Simulation summary

When the aqueous [Ga(NH2OH)2(H2O)4]³⁺ ion (octahedral, singlet, ligand bound by 2 O on N, protonated at amine N ×2; ligand, in any protonation state: hydroxylamine) is calculated with B3LYP-D4/C-PCM with 12 explicit outer waters, the mean bond length from Ga to the ligand's O on N is 1.977 Å, the mean Ga–O(H2O) bond length is 2.016 Å, the total number of HBs donated to the outer solvating waters is 11 and the number of H-bonds accepted from outer-shell waters is 3.